Calculated properties

r2SCAN predicts that a Si vacancy near the interface of pseudomorphic Si0.5Ge0.5 on Si(001) (7.5 Å on the Si side of interface 1, site bonded to 4 Si atoms) (remark: one site in one model; the same calculation in HSE06 missed its lab check) has an E(0/-1) − EV, with EV of Si0.5Ge0.5 of 0.04 eV and an E(-1/-2) − EV, with EV of Si0.5Ge0.5 of 0.16 eV.
HISS gives a Ge dangling bond (backed by two Si and one Ge) with N in place of the Ge near the interface of SiO2 on relaxed Si0.5Ge0.5(001) (1.4 Å from interface 1 on the Si0.5Ge0.5 side) (remark: one site in one model; one charge is only metastable; the same calculation in HSE06 missed its lab check) an E(0/-1) − EV, with EV of Si0.5Ge0.5 of 1.39 eV and an E(-1/-2) − EV, with EV of Si0.5Ge0.5 of 1.45 eV.